methyl-terminated OSG (SiCOH) with Me/Si ≈ 0.67 (Si<sub>27</sub>C<sub>18</sub>O<sub>45</sub>H<sub>54</sub> cell), reaction Si-CH3 + HBr → Si-Br + CH4 of one molecule with one Si-CH3 bond, reaction at the bond whose TS lies lowest of those examined / r2SCAN on r2SCAN+rVV10 geometries (remark: barely checked against measurements; the glass is a bond-switching model; probably about 0.2 eV too low, to judge by coupled cluster on molecules) / activation energy relative to the molecule's lowest-energy state next to the bond 1.56 eV
hydroxylated α-cristobalite SiO<sub>2</sub>(101) with 4.9 single silanols per nm², reaction O-SiMe2(NMe2)* + HCOOH → O-SiMe2(O2CH)* + HNMe2 (co-reactant's ligand exchange; following O-H* + SiMe2(NMe2)2 → O-SiMe2(NMe2)* + HNMe2; the grafted Si is bonded to one O of the surface), cell cross-section 1.63 nm² parallel to the surface / r2SCAN+rVV10 (remark: this method missed its lab check on barriers; the saddle may be that of another motion) / forward reaction barrier from the adsorbed state 0.35 eV / ΔE‡ measured from the infinitely separated reactants 0.08 eV / E<sub>b</sub>,rev referenced to the adsorbed products 0.84 eV / ΔE‡_overall, largest rise from any state to a subsequent one, desorption step included 0.35 eV
2×1 reconstruction of the Si<sub>0.5</sub>Ge<sub>0.5</sub> (100) surface terminated with one chlorine per dimerized atom, reaction Cl* + B2H6 → H* + B2H5Cl, cell footprint 1.22 nm² / HSE06-D3(BJ)//r2SCAN+rVV10 (remark: r2SCAN+rVV10 missed its lab check on barriers; a lower path may exist; one random arrangement of the alloy) / transition-state energy relative to the adsorbed state 1.71 eV / transition-state level, with the zero of energy at the separated reactants 1.50 eV
pristine Pt(111), reaction MoO2Cl2 → MoO2Cl* + Cl*, cell footprint 1.07 nm² / RPBE//r2SCAN+rVV10 (remark: r2SCAN+rVV10 missed its lab check on barriers; a higher saddle may lie on the way; a lower path may exist; its electronic state is in doubt; the adsorbed molecule has a nearly broken bond) / transition-state energy relative to the adsorbed state 0.01 eV
otherwise passivated Si(001)-(2×1):H surface, reaction SiH2Br2(g) → SiH2Br* + Br* (dissociative adsorption) at the two atoms of one dimer (bare Si and bare Si), calculated in a cell of 2.36 square nanometers / rev-vdW-DF2//r2SCAN+rVV10 (remark: r2SCAN+rVV10 missed its lab check on barriers) / barrier height ΔE‡ referenced to the adsorbed reactant state 0.03 eV / energy of the activated complex with the isolated reactants taken as zero -0.51 eV / energy barrier in the reverse direction 1.95 eV / maximum cumulative rise in energy from any state to a later one on the reaction profile, net of any dips 0.03 eV
a-Al<sub>2</sub>O<sub>3</sub> (7.2 OH/nm²), reaction C4H12NSi* + H2 → C4H13NSi + H* at a full inhibitor layer of bis(dimethylamino)dimethylsilane (bound by SiMe2(NMe2)2 + H* → SiC4H12N* + C2H7N; 1.8 per nm²), cell footprint 1.11 nm² / rev-vdW-DF2//r2SCAN+rVV10 (remark: r2SCAN+rVV10 missed its lab check on layers' densities and losses; one patch of a glass that a learned potential made; the slab has a lower form) / transition-state energy relative to the adsorbed state 2.51 eV / transition-state level, with the zero of energy at the separated reactants 2.44 eV / reaction energy with the products still adsorbed, referenced to the separated reactants 1.39 eV / overall reaction energy, separated reactants to separated products 2.07 eV / ΔE<sub>rxn</sub> (separated reactants → separated products, surface annealed) 1.89 eV / by-product desorption energy 0.67 eV
otherwise H-covered Ge(110), reaction Si4H10(g) → Si2H5* + Si2H5* (dissociative adsorption) at two bonded surface atoms (bare Ge and bare Ge), 1.36 nm² cell / r2SCAN+rVV10 (remark: this method missed its lab check on barriers) / forward reaction barrier from the adsorbed state 0.78 eV / ΔE‡ measured from the infinitely separated reactants 0.17 eV / reverse barrier height E<sub>b</sub>,rev 2.23 eV / maximum uphill energy along the reaction pathway, from any state to any later one 0.78 eV
otherwise H-covered 3C-SiC(001)-2×1, reaction C2H2(g) → C2H2* (addition to dangling bonds; one C atom bonds to each site) at the two atoms of one dimer (bare Si and bare Si), cell cross-section 1.52 nm² parallel to the surface / RPBE//r2SCAN+rVV10 (remark: r2SCAN+rVV10 missed its lab check on barriers; a barrierless path may exist; its electronic state is in doubt; the saddle may be that of another motion) / forward reaction barrier from the adsorbed state 0.00 eV / ΔE‡ measured from the infinitely separated reactants -0.52 eV / reverse barrier height E<sub>b</sub>,rev 2.27 eV